First-principles data

At the HSE03 level, NaCrS2 (sodium chromium disulfide) (P-3m1, trigonal) shows a calculated energy band gap of 2.16 eV.

At the DFT (PBEsol) level, the (0001) facet of LiFe6Ge4 (R-3m, rhombohedral) (film thickness 12.8 Å) shows a surface energy σ of 1.75 J m-2.

According to MACE-MPA-0 (machine-learned potential), MgZn3Si4N8 (P1, triclinic) has a polycrystalline shear wave velocity of 5.018 km/s and an elastic-constant Debye temperature TD of 753.1 K.

At the PBE+D3(BJ) level, HfZrSe2Te2 (Pm, monoclinic) shows an average interlayer distance d of 6.359 Å.

According to SCAN, a neutral Si vacancy (site 3 of 8) in GeSi15 (Amm2) (32-atom cell) has a calculated E_gap (HOMO-LUMO) of 0.000 eV.

According to PBE+D3(BJ), a 2D sheet of tetradymite-type Bi2Se2Te (1 monolayer) has an ionisation energy of 5.90 eV.

At the DFT (r2SCAN) level, ScBSe3 (I-4m2, tetragonal) (remark: doubtful: it includes the strain energy of another functional's geometry) shows a ΔHf of -0.80 eV atom⁻¹.

At the DFT (PBEsol) level, a neutral P-on-As antisite in Ta2AsP (Imm2) (36-atom cell, from the pure elements) shows a defect formation enthalpy ΔHf of -0.81 eV.